DFT results

F₃O₃Sb₂ (space group R32, rhombohedral), start: PBEsol by G0W0@PBEsol => Z(EF) from PBEsol-based G0W0 0.55, G0W0/PBEsol relative band narrowing at EF -11 %, occupied band width W_occ (G0W0 starting from PBEsol) 1.53 eV